Calculated properties

Within DFT (PBEsol), interstitial N next to a vacancy of Ti in TiSi2 (space group Cmcm) (remark: not checked against measurements) is found to have a relative formation energy of N (most stable site = 0) under extreme Ti-rich conditions, at which a native defect forms at no energy cost of 2.01 eV, a relative formation energy of N (most stable site = 0) under extreme Si-rich conditions, at which a native defect forms at no energy cost of 0.00 eV and a relative formation energy of N (most stable site = 0) at chemical potentials midway between the two limits of 0.20 eV. The (v(Hf) + N(i)) complex in orthorhombic HfSi2 (space group Cmcm) was studied in DFT (PBEsol) (remark: not checked against measurements), where its relative formation energy of N (most stable site = 0) under extreme Hf-rich conditions, at which a native defect forms at no energy cost equals 1.98 eV, its relative formation energy of N (most stable site = 0) under extreme Si-rich conditions, at which a native defect forms at no energy cost equals 0.00 eV and its relative formation energy of N (most stable site = 0) at chemical potentials midway between the two limits equals 0.14 eV.